Calculated properties

| Crystal | Space group | System | Method | Remark | Result |
|---|---|---|---|---|---|
| (11-20) rhombohedral HgCaI₂ surface | R-3m | film thickness 6.6 Å | DFT (LDA) | - | electron affinity 2.81 eV |
| Rh$_2$LaP$_2$ | P3$_2$21 | neutral point defect P$_{Rh}$ (site 2 of 2), 30-atom simulation cell | hybrid DFT (HSE06) | - | mean density of states in a window of roughly ±0.4 eV centred on E$_F$ 0.397 states/eV per atom |
| Zr$_5$Mg$_4$ | I4/mmm | neutral point defect Zr$_{Mg}$, 27-atom simulation cell | DFT (r2SCAN) | - | average nearest-neighbor outward relaxation at the defect site -0.013 angstrom; largest atomic shift in the host crystal 0.095 angstrom |
| Ga$_2$Ag$_2$Mg$_2$Ba(10$\bar{1}$1) slab | R$\bar{3}$m | film thickness 3.9 Å | hybrid DFT (HSE06) | - | electron work function 3.56 eV |
| Ti$_2$MnS$_4$ | C2/m | - | DFT (r2SCAN) | doubtful | separation of the closest pair of atoms 2.422 angstrom |
| Zn$_3$Si$_2$GeP$_6$ | C2 | - | hybrid DFT (HSE06) | - | bulk modulus 90 GPa |
| TaZr$_3$Hf$_3$N$_8$ | R$\bar{3}$m | neutral point defect Ta$_{Zr}$, vs. pure elements, 30 atoms/cell | PET-OMat-S (machine-learned potential) | - | ΔE$_f$ 1.66 eV |
| MgYAl4 | Immm | - | PET-OMAD-S (machine-learned potential) | without LO-TO splitting | highest-frequency Γ mode without LO–TO splitting 318 cm^-1 |